Computed values

At the PBE0-D3(BJ)/SMD//B3LYP-D4 level, Si–O bond cleavage in Si(OH)3-OGe(OH)3 (a cluster model of SiGe oxide) by HF and H3O⁺ in aqueous solution (3 further explicit waters, etchant at 1 mol/L, its parts already together, an alternative to the lowest path found, associative path) (remark: this method missed its lab check) shows an activation free energy at 25 °C (largest rise from the reactants or any earlier minimum) of 60.0 kJ/mol.
At the PBE0-D3(BJ)/SMD//B3LYP-D4 level, the aqueous Si–H cleavage reaction between HF and Si(OSiH3)2(SiH3)-H (a molecular model of the native oxide layer on Si) (3 further explicit waters, etchant at 1 mol/L, associative path) (remark: this method missed its lab check) shows an activation free energy at 25 °C (largest rise from the reactants or any earlier minimum) of 73.1 kJ/mol and a log10 of the per-bond transition state theory rate in s⁻¹ at 25 °C in 1 M etchant of 0.0.
According to ωB97M-V/SMD//B3LYP-D4, the aqueous cleavage of the Zn-O bond of Zn(OH)(H2O)2-OSn(OH)3 (a cluster model of an oxide of In, Ga, Zn or Sn, such as IGZO or ITO) by HF with H3O⁺ (3 further explicit waters, etchant at 1 mol/L, its parts already together, a path on which the metal first binds the new group) (remark: this method missed its lab check; the metal has fewer neighbors than in many solids, so may react far more easily than its film; the metal may hold too few waters; ωB97M-V's barriers on metals are below measured ones; forms with a further bridge, which can be much lower, were left out) has an activation free energy at 25 °C (largest rise from the reactants or any earlier minimum) of 18.0 kJ/mol and a log10(k_Eyring/s⁻¹) per bond at 25 °C with 1 mol/L pre-associated etchant of 9.6.
According to ωB97M-V/SMD//B3LYP-D4, the aqueous HO2⁻ etch step that breaks the Si-O bond of the SiO2 model cluster Si(OH)2F-OSi(OH)3 but not the etchant's O-O bond (3 further explicit waters, etchant at 1 mol/L, associative path) (remark: this method missed its lab check) has an activation free energy at 25 °C (largest rise from the reactants or any earlier minimum) of 55.0 kJ/mol, a log10 of the per-bond transition state theory rate in s⁻¹ at 25 °C in 1 M etchant of 3.2 and a log10 of the bimolecular Eyring rate constant per bond (L mol⁻¹ s⁻¹, 25 °C, dilute limit) of 8.7.
At the ωB97M-V/C-PCM//B3LYP-D4 level, the Si(GeH3)2(OH)-H + H2O2 reaction (aqueous Si-H oxidation, cluster model of SiGe) (3 further explicit waters, etchant at 1 mol/L, multistep oxidation) (remark: this method missed its lab check) shows an activation free energy at 25 °C (largest rise from the reactants or any earlier minimum) of 116.3 kJ/mol and a log10 of the per-bond transition state theory rate in s⁻¹ at 25 °C in 1 M etchant of -7.6.
At the ωB97M-V/C-PCM//B3LYP-D4 level, the aqueous cleavage of the Si-O bond of Si(OH)3-OGe(OH)3 (a cluster model of SiGe's oxide) by HF2⁻ (3 further explicit waters, etchant at 1 mol/L, associative path) (remark: this method missed its lab check) shows an activation free energy at 25 °C (largest rise from the reactants or any earlier minimum) of 42.3 kJ/mol and a log10 of the per-bond transition state theory rate in s⁻¹ at 25 °C in 1 M etchant of 5.4.
According to PBE0-D3(BJ)/SMD//B3LYP-D4, Ge–O bond cleavage in Ge(OH)3-OSiH3 (a cluster model of SiGe oxide) by NH3 in aqueous solution (3 further explicit waters, etchant at 1 mol/L, an alternative to the lowest path found, associative path) (remark: this method missed its lab check) has an activation free energy at 25 °C (largest rise from the reactants or any earlier minimum) of 74.0 kJ/mol.
At the r2SCAN-D4/SMD//B3LYP-D4 level, the breaking of the Sn-O bond in a cluster model of SnO2, Sn(OH)3-OSn(OH)3, on reaction with HF in the aqueous phase (4 further explicit waters, etchant at 1 mol/L, an alternative to the lowest path found, a path on which the metal first binds the new group) (remark: this method missed its lab check; the metal has fewer neighbors than in many solids, so may react far more easily than its film; the metal may hold too few waters; ωB97M-V's barriers on metals are below measured ones; forms with a further bridge, which can be much lower, were left out) shows an activation free energy at 25 °C (largest rise from the reactants or any earlier minimum) of 60.9 kJ/mol.
At the PBE0-D3(BJ)/SMD//B3LYP-D4 level, the aqueous cleavage of the Si-Cl bond of SiCl2(OH)-Cl by OH⁻ (3 further explicit waters, etchant at 1 mol/L, associative path) (remark: this method missed its lab check) shows an activation free energy at 25 °C (largest rise from the reactants or any earlier minimum) of 72.4 kJ/mol and a log10 of the per-bond transition state theory rate in s⁻¹ at 25 °C in 1 M etchant of 0.1.
According to LC-ωPBE-D3(BJ)/SMD//B3LYP-D4, Ge–H bond cleavage in the germanium cluster model Ge(GeH3)2F-H by HF2⁻ in aqueous solution (3 further explicit waters, etchant at 1 mol/L, associative path) (remark: this method missed its lab check; ωB97M-V's barriers for Ge and SiGe are far above those from measured etch rates) has an activation free energy at 25 °C (largest rise from the reactants or any earlier minimum) of 128.7 kJ/mol and a log10 of the per-bond transition state theory rate in s⁻¹ at 25 °C in 1 M etchant of -9.7.
According to ωB97M-V/C-PCM//B3LYP-D4, the aqueous cleavage of the Zr-O bond of ZrF3-OZr(OH)3 (a cluster model of ZrO2) by HF with H3O⁺ (3 further explicit waters, etchant at 1 mol/L, its parts already together, a path on which the metal first binds the new group) (remark: this method missed its lab check; the metal has fewer neighbors than in many solids, so may react far more easily than its film; the metal may hold too few waters; ωB97M-V's barriers on metals are below measured ones; forms with a further bridge, which can be much lower, were left out) has an activation free energy at 25 °C (largest rise from the reactants or any earlier minimum) of 66.4 kJ/mol and a log10(k_Eyring/s⁻¹) per bond at 25 °C with 1 mol/L pre-associated etchant of 1.2.
According to ωB97M-V/C-PCM//B3LYP-D4, neutral Ge–O bond hydrolysis in GeCl(OH)2–OGeH3 (GeO2 cluster model) in water (3 further explicit waters, in pure water, associative path) (remark: this method missed its lab check) has an activation free energy at 25 °C (largest rise from the reactants or any earlier minimum) of 22.1 kJ/mol and a decadic logarithm of the Eyring–Polanyi rate per bond in s⁻¹ at 25 °C in neat water of 8.9.
According to PBE0-D3(BJ)/SMD//B3LYP-D4, the rupture of the Si–N linkage of Si(NHSiH3)2F-NHSiH3, a molecular model of silicon nitride, by HF together with H3PO4 in aqueous medium (3 further explicit waters, etchant at 1 mol/L, its parts already together, associative path) (remark: this method missed its lab check; ωB97M-V's Si-N barriers are far below those from measured etch rates) has a Δ‡G at 25 °C (greatest increase from the reactants or any preceding local minimum, counting those off the path) of 70.6 kJ/mol and a log10(k_Eyring/s⁻¹) per bond at 25 °C with 1 mol/L pre-associated etchant of 0.4.
At the ωB97M-V/C-PCM//B3LYP-D4 level, neutral Ge–O bond hydrolysis in Ge(OGeH3)(OH)2–OGeH3 (GeO2 cluster model) in water (3 further explicit waters, in pure water, an alternative to the lowest path found, associative path) (remark: this method missed its lab check) shows an activation free energy at 25 °C (largest rise from the reactants or any earlier minimum) of 70.1 kJ/mol.
At the ωB97M-V/C-PCM//B3LYP-D4 level, B–O bond cleavage in B(OH)2-OB(OH)2 (a cluster model of B2O3) by OH⁻ in aqueous solution (3 further explicit waters, etchant at 1 mol/L, an alternative to the lowest path found, associative path) (remark: this method missed its lab check) shows an activation free energy at 25 °C (largest rise from the reactants or any earlier minimum) of 54.0 kJ/mol.
According to PBE0-D3(BJ)/SMD//B3LYP-D4, the aqueous cleavage of the Si-O bond of Si(C(CH3)3)(OH)2-OSiH3 (a cluster model of a low-k film or a silane's monolayer) by F⁻ (3 further explicit waters, etchant at 1 mol/L, associative path) (remark: this method missed its lab check) has an activation free energy at 25 °C (largest rise from the reactants or any earlier minimum) of 90.1 kJ/mol and a log10 of the per-bond transition state theory rate in s⁻¹ at 25 °C in 1 M etchant of -3.0.